Q: What does ωB97X-D3(BJ) give for the gas-phase protolysis Ru(C2H5)Cp(CO)2 + HCl → RuCpCl(CO)2 + C2H6?
A: The distance between the newly bonded Ru and Cl atoms in the first product is 2.37 Å, the Ru-Cl Mayer BO (bond formed, product 1) is 0.89, the q_Ru (Hirshfeld, product 1) is 0.33 e, the newly formed H–C bond distance in product 2 is 1.10 Å and the Mayer bond order of the second product's new hydrogen–carbon bond is 0.98.

Task: estimate the ωB97X-D3(BJ) result for gaseous RuCl⁻ (quintet, anion of: ruthenium monochloride).
Answer: Ru–Cl interatomic distance 2.390 Å

Task: estimate the ωB97X-D3(BJ) result for gaseous RuCl3⁻ (quintet, anion of: ruthenium trichloride).
Answer: Ru–Cl interatomic distance (central atom to ligand) 2.343 Å and Cl-Ru-Cl bond angle 120 deg

Q: What does ωB97X-D3(BJ) give for the gas-phase protolysis RuOF4 + HCl → RuOClF3 + HF?
A: The distance between the newly bonded Ru and Cl atoms in the first product is 2.20 Å, the Ru-Cl Mayer BO (bond formed, product 1) is 1.06, the q_Ru (Hirshfeld, product 1) is 0.91 e, the newly formed H–F bond distance in product 2 is 0.93 Å and the Mayer bond order of the second product's new hydrogen–fluorine bond is 0.97.

Q: What does PBE0-D3(BJ) give for gaseous RuCl (remark: spin-orbit coupling is treated only roughly)?
A: The Ru-Cl bond length (central atom to ligand) is 2.254 Å, the IAO net atomic charge on the central ruthenium atom is 0.51 e and the Bader partial charge on the Ru centre is 0.56 e.

Task: estimate the ωB97X-D3(BJ) result for gaseous RuCl(CO)3 (name: tricarbonylchlororuthenium).
Answer: Ru–Cl interatomic distance 2.348 Å, length of the shortest bond between central Ru and ligand C 1.881 Å, max. central atom-ligand distance d(Ru-C) 1.974 Å, minimum C-Ru-C angle 92 deg, max. bond angle C-Ru-C 175 deg and smallest ∠(C–Ru–Cl) 88 deg

Q: What does ωB97X-D3(BJ) give for an intermediate of the gas-phase abstraction RuCl2(CO)3 + H → RuCl(CO)3 + HCl (doublet, with both the old and the new bonds, off the path)?
A: The distance between the Ru and Cl atoms whose bond is broken in the reaction is 2.53 Å, the Ru–Cl Mayer BO (bond cleaved in the reaction) is 0.43, the H–Cl distance (bond formed in the reaction) is 1.34 Å and the Mayer bond order (MBO) of the H–Cl bond created during the reaction is 0.80.

Task: estimate the ωB97X-D3(BJ) result for gaseous RuCl2(NH2)⁺ (triplet, cation of: amidodichlororuthenium).
Answer: Ru–Cl interatomic distance (central atom to ligand) 2.136 Å, Ru–N interatomic distance 1.787 Å, Cl-Ru-Cl bond angle 134 deg and chlorine–ruthenium–nitrogen angle 113 deg

Task: estimate the ωB97X-D3(BJ) result for the gas-phase ligand exchange RuF5 + AlCl3 → RuClF4 + AlCl2F.
Answer: distance between the newly bonded Ru and Cl atoms in the first product 2.14 Å, Ru-Cl Mayer BO (bond formed, product 1) 1.23, q_Ru (Hirshfeld, product 1) 0.91 e, newly formed Al–F bond distance in product 2 1.64 Å, Mayer bond order of the second product's new aluminum–fluorine bond 1.15 and Hirshfeld atomic charge of Al in the second reaction product 0.64 e

Task: estimate the ωB97X-D3(BJ) result for the product complex of the gas-phase abstraction RuCl4 + SiCl3 → RuCl3 + SiCl4 (doublet).
Answer: distance between the Ru and Cl atoms whose bond is broken in the reaction 2.52 Å, Ru–Cl Mayer BO (bond cleaved in the reaction) 0.37, Si–Cl distance (bond formed in the reaction) 2.06 Å and Mayer bond order (MBO) of the Si–Cl bond created during the reaction 1.05

Task: estimate the ωB97X-D3(BJ) result for gaseous RuCl2(CO)⁺ (quartet, cation of: carbonyldichlororuthenium) (remark: a ground state's spin is unsure).
Answer: Ru–Cl interatomic distance (central atom to ligand) 2.162 Å, Ru–C interatomic distance 1.943 Å, carbon–ruthenium–chlorine angle 96 deg and Cl-Ru-Cl bond angle 169 deg

Task: estimate the ωB97X-D3(BJ) result for gaseous RuCl(CO) (name: carbonylchlororuthenium) (remark: a ground state's spin is unsure).
Answer: Ru–Cl interatomic distance 2.306 Å, Ru–C interatomic distance 1.913 Å and carbon–ruthenium–chlorine angle 180 deg